crystal; space group; case; theory; remark; result
La2Zr2O5Te2; I4/mmm; -; r2SCAN; -; hole effective mass (harmonic mean over directions) 0.523 m_e
Nb₅Fe₄Si₄; I4/m, #87; neutral antisite iron on the niobium sublattice (12-fold site), 26-atom cell, from the pure elements; SevenNet-0 (machine-learned potential); -; defect formation energy 1.48 eV
RhAsTe; P2₁/c, #14; (010) facet, 12.3 Å film; HSE06; -; calculated energy band gap 0.36 eV
Ca₂BiO₄; Fd3̄m, #227; neutral oxygen vacancy, 56-atom cell, from the pure elements; PBEsol; doubtful: the cell isn't fully relaxed; defect formation energy 1.21 eV
AuGa; Pnma, #62; (100) facet, 6.1 Å film; r2SCAN; -; "average nearest-neighbor distance 2.600 Å; slab thickness between the outermost nuclei 4.962 Å; minimum interatomic distance 2.597 Å"
HfVGa; P4/nmm, #129; (100) facet, 9.2 Å film; PBEsol; -; surface energy σ 2.45 J m-2
RhPtNi₂Ge₂; P4mm, #99; aluminum atom occupying a germanium lattice site (next to 4 Ni, 4 Pt and 1 Rh), 25% Al; PBEsol; -; DOS within ~0.4 eV of E_F 0.597 states/eV per atom
Zr₂AgIn; I4/mmm, #139; lead atom occupying an indium lattice site, 1 in 8; LDA; doubtful: it includes the strain energy of another functional's geometry; ΔE_sub 0.11 eV
Ta₂InSe₂S₂; Imm2, #44; -; r2SCAN; -; volume 23.1 Å3/atom
HfTiSnS₆; -; neutral sulfur vacancy (site 1 of 2) in a sheet, 36-atom cell, from the pure elements; r2SCAN; doubtful: it includes the strain energy of another functional's geometry; defect formation energy 1.43 eV
SrMg3Cu8; P3m1; Cd substituting for Mg (next to 12 Cu and 4 Mg), 1 in 9; r2SCAN; -; "lattice constant a 5.023 Å; c-axis lattice parameter 8.414 Å; mean dopant-site bond length (CN = 16) 2.943 Å; change in average atomic volume 0.086 %"
RbKAg₂Te₂; P3̄m1, #164; (112̄0) facet, 7.1 Å film; WC; -; E_vac − E_VBM 4.18 eV
Hf₂PdNiSi₄; Pm, #6; antimony atom occupying a silicon lattice site (site 4 of 4), 1 in 16; HSEsol; -; DOS within ~0.4 eV of E_F 0.358 states/eV per atom
Y₃MnAu₅; R3̄, #148; -; r2SCAN; -; "DOS within ~0.4 eV of E_F 0.552 states/eV per atom; spin polarization near E_F -3.61 %; largest atomic spin magnetic moment 4.311 Bohr magnetons"
Na₃Cu₂SbO₆; C2/m, #12; gallium atom occupying a copper lattice site, 1 in 6; r2SCAN; not the ground state; "calculated largest energy gap near the Fermi level 0.948 eV; calculated HOMO-LUMO gap 0.000 eV"
MgLaPd₂Al; P4/nmm, #129; (100) facet, 8.5 Å film; r2SCAN; -; "average nearest-neighbor distance 2.657 Å; slab thickness between the outermost nuclei 6.806 Å; minimum interatomic distance 2.469 Å"